Task: estimate the DFT-HSE06 result for alpha-ZrNBr.
Answer: computed band gap 2.86 eV

Task: estimate the HSE06+D3 result for CdInGaS₄ (space group R3m).
Answer: computed band gap 1.45 eV
In experiments on CdInGaS4 (phase not stated), the band gap is 2.58 eV (single crystal, 20 K, indirect, optical absorption edge).

Task: estimate the DFT-HSE06 result for CaNiC2 (space group P4/mmm).
Answer: computed band gap 0.00 eV

Task: estimate the DD-r2SCANH with spin-orbit coupling result for BaSrTi₂O₆ (space group Amm2).
Answer: computed band gap 3.94 eV
Experiment gives Ba0.5Sr0.5TiO3 (alloy, Pm-3m) an optical gap of 3.2 eV (film, spin-coated at 8000 rpm on Si(100), annealed 850 C, reflectance Tauc plot).

Q: What does DFT-HSE06 give for KHS (space group P21/m)?
A: The computed band gap is 4.52 eV.

Task: estimate the DFT-HSE06 result for CuBeScS₃ (space group R3m).
Answer: computed band gap 1.81 eV

Task: estimate the DFT-HSE06 result for double perovskite Cs₂InSbCl₆.
Answer: computed band gap 1.38 eV

Task: estimate the DFT-HSE06 result for double perovskite Ba₂CdWO₆ (space group Fm3̄m).
Answer: computed band gap 4.63 eV

Q: What does DFT-HSE06 give for Pt₄Se₃Br₂ (space group I4̄m2)?
A: The computed band gap is 1.37 eV.

Task: estimate the DD-r2SCANH with spin-orbit coupling result for KAu₃S₂ (space group P3̄m1).
Answer: computed band gap 2.18 eV

Task: estimate the DFT-HSE06 result for KGe₃NbO₉ (space group P6̄c2).
Answer: computed band gap 5.14 eV

Task: estimate the DFT-r2SCAN result for Rb₂Bi₂O₅ (space group P4/mmm).
Answer: computed band gap 0.00 eV